Calculated properties

Al2BP2As(100) (I-4m2), slab thickness = 7.3 Å | r2SCAN | surface energy γ 0.86 J/m2